| Formula | Symmetry | Functional | Result |
|---|---|---|---|
| Na2CsSb | Pmmn, #59 | r2SCAN+rVV10 | calculated least direct gap with spin-orbit coupling 0.79 eV |
| Co2(SO4)3 | R-3c | r2SCAN+U | formation energy -1.4 eV/atom |
| Ti2YGe2 | I4/mmm, #139 | r2SCAN | volume 19 Å³/atom |
| HgMnBr4 | R-3m | HSE06 | sizes of the largest moments within atomic spheres (Mn) 4.59 μB |
| PuGaIn2I6 | R3, #146 | r2SCAN+rVV10 | calculated least direct gap 0.92 eV; calculated band gap with spin-orbit coupling 0.81 eV |
| CaPdSi2 | Immm | r2SCAN | mean Bader basin volume (Ca) 13.0 Å³; mean Bader basin volume (Pd) 21.6 Å³; mean Bader basin volume (Si) 19.3 Å³ |
| BaCuSe2O6 | P21/c, #14 | HSE06 | calculated band gap 3.5 eV |
| In5Te | Cmmm, #65 | r2SCAN | plasma frequency 4.98 eV; rms Fermi velocity 8.57 ×10⁵ m/s; resistivity times mean free path 17.8 ×10⁻¹⁶ Ω m²; lowest plasma frequency 4.57 eV; highest plasma frequency 5.23 eV; resistivity times mean free path along best axis 16.4 ×10⁻¹⁶ Ω m² |